DFT results

Compound	Case	Method	Remark	Activation barrier (from the adsorbed state) [eV]	Transition-state energy (relative to the separated reactants) [eV]	Reverse barrier (from the adsorbed products) [eV]	Overall barrier (largest rise from any state to a later one, desorption included) [eV]
α-cristobalite SiO2(101) with 4.9 single silanols per nm²	etch step (*CH2)SiF(CH3)2 + HF(g) + NH3(g) → *CH3 + NH3(g) + SiF2(CH3)2(g) (HF breaking the last Si-C back bond, with NH3 as the proton's relay), 1.63 nm² cell	HSE06-D3(BJ)//r²SCAN+rVV10	r2SCAN+rVV10 missed its lab check on barriers; a higher saddle may lie on the way	1.71	0.20	2.31	1.71